At the DFT-r2SCAN level, the recoil ejection of Br from the surface of rearranged form of bare monoclinic HfO2(001), then modified (O replaced by 2 Br: 0.9 per nm²) (kick along the outward normal to the Br atom, which has 1 Br-Hf bond to the surface and is outermost, 1.06 nm² cell at 0 K) shows a Br–Hf internuclear separation for the bond holding it to the surface before the recoil is applied of 2.53 Å, a Bader partial charge on the recoil bromine atom before it is kicked of -0.62 e and a mean partial charge from Bader analysis on the hafnium attached to it before momentum transfer of 2.47 e.